DFT results

* Ba2Pd6AuGe (C2/m, no. 12): r2SCAN Ba 5p PDOS per atom integrated over occupied states 6.0, occupied Ba 5p band centre relative to E_F -13.37 eV, Pd 4d PDOS per atom integrated over occupied states 9.5, occupied Pd 4d band centre relative to E_F -2.55 eV, Au 5d PDOS per atom integrated over occupied states 9.7, occupied Au 5d band centre relative to E_F -4.30 eV
* La2CuIn7 (P4mm, no. 99): r2SCAN La 5d PDOS per atom integrated over occupied states 2.1, occupied La 5d band centre relative to E_F -2.21 eV, La 4f PDOS per atom integrated over occupied states 0.2, occupied La 4f band centre relative to E_F -1.22 eV, Cu 3d PDOS per atom integrated over occupied states 9.7, occupied Cu 3d band centre relative to E_F -3.43 eV
* Pb9(ClO4)2F16 (R-3, no. 148): r2SCAN+rVV10 O 2p PDOS per atom integrated over occupied states 4.7, occupied O 2p band centre relative to the VBM -2.95 eV, F 2p PDOS per atom integrated over occupied states 5.6, occupied F 2p band centre relative to the VBM -2.53 eV
* Ce2OsN3 (Immm, no. 71): r2SCAN Ce 5d PDOS per atom integrated over occupied states 1.7, occupied Ce 5d band centre relative to E_F -3.63 eV, Ce 4f PDOS per atom integrated over occupied states 1.0, occupied Ce 4f band centre relative to E_F -1.46 eV, Os 5d PDOS per atom integrated over occupied states 6.1, occupied Os 5d band centre relative to E_F -3.37 eV
* LaNi2Ge (R-3m, no. 166): r2SCAN La 5d PDOS per atom integrated over occupied states 2.2, occupied La 5d band centre relative to E_F -2.42 eV, La 4f PDOS per atom integrated over occupied states 0.2, occupied La 4f band centre relative to E_F -1.72 eV, Ni 3d PDOS per atom integrated over occupied states 8.9, occupied Ni 3d band centre relative to E_F -2.03 eV
* MgPdPtAl (F-43m, no. 216): r2SCAN Pd 4d PDOS per atom integrated over occupied states 9.5, occupied Pd 4d band centre relative to E_F -3.65 eV, Pt 5d PDOS per atom integrated over occupied states 9.2, occupied Pt 5d band centre relative to E_F -3.88 eV, Al 3p PDOS per atom integrated over occupied states 2.5, occupied Al 3p band centre relative to E_F -4.01 eV
* ScPd6As (P4/mmm, no. 123): r2SCAN Sc 3d PDOS per atom integrated over occupied states 1.7, occupied Sc 3d band centre relative to E_F -2.83 eV, Pd 4d PDOS per atom integrated over occupied states 9.3, occupied Pd 4d band centre relative to E_F -2.93 eV, As 4s PDOS per atom integrated over occupied states 1.7, occupied As 4s band centre relative to E_F -11.43 eV
* PdAg5 (Immm, no. 71): r2SCAN Pd 4d PDOS per atom integrated over occupied states 9.6, occupied Pd 4d band centre relative to E_F -2.01 eV, Ag 4d PDOS per atom integrated over occupied states 9.9, occupied Ag 4d band centre relative to E_F -4.65 eV
* SrZnOS (P63mc): r2SCAN Zn 3d PDOS per atom integrated over occupied states 10, occupied Zn 3d band centre relative to the VBM -5.42 eV, O 2p PDOS per atom integrated over occupied states 5.4, occupied O 2p band centre relative to the VBM -1.23 eV, S 3p PDOS per atom integrated over occupied states 5.3, occupied S 3p band centre relative to the VBM -1.92 eV
* BiSb2 (C2/m, no. 12): r2SCAN+rVV10 Sb 5p PDOS per atom integrated over occupied states 3.2, occupied Sb 5p band centre relative to E_F -3.10 eV
* Mn2S3 (R-3, no. 148): r2SCAN Mn 3d PDOS per atom integrated over occupied states 5.3, occupied Mn 3d band centre relative to E_F -3.62 eV, S 3p PDOS per atom integrated over occupied states 4.8, occupied S 3p band centre relative to E_F -3.68 eV
* ThSe2I2 (P-1, no. 2): r2SCAN+rVV10 Th 6d PDOS per atom integrated over occupied states 2.4, Th 5f PDOS per atom integrated over occupied states 0.6, occupied Th 5f band centre relative to the VBM -1.37 eV, Se 4p PDOS per atom integrated over occupied states 4.2, occupied Se 4p band centre relative to the VBM -2.28 eV, I 5p PDOS per atom integrated over occupied states 5.2
* EuCoOSe (P63mc): r2SCAN O 2p PDOS per atom integrated over occupied states 4.9, occupied O 2p band centre relative to E_F -4.63 eV, Se 4p PDOS per atom integrated over occupied states 4.8, occupied Se 4p band centre relative to E_F -4.11 eV
* RbScSnTe3 (P21/m, no. 11): r2SCAN+rVV10 Sn 5p PDOS per atom integrated over occupied states 2.2, Te 5s PDOS per atom integrated over occupied states 1.8, occupied Te 5s band centre relative to the VBM -10.98 eV, Te 5p PDOS per atom integrated over occupied states 4.7, occupied Te 5p band centre relative to the VBM -2.40 eV
* Th2Re2Si2C (C2/m, no. 12): r2SCAN Th 6d PDOS per atom integrated over occupied states 2.8, occupied Th 6d band centre relative to E_F -2.83 eV, Th 5f PDOS per atom integrated over occupied states 0.5, occupied Th 5f band centre relative to E_F -2.09 eV, Re 5d PDOS per atom integrated over occupied states 6.0, occupied Re 5d band centre relative to E_F -2.93 eV
* Ca2MnAl2Si3O13 (P21/m): r2SCAN+U O 2p PDOS per atom integrated over occupied states 5.2, occupied O 2p band centre relative to the VBM -3.80 eV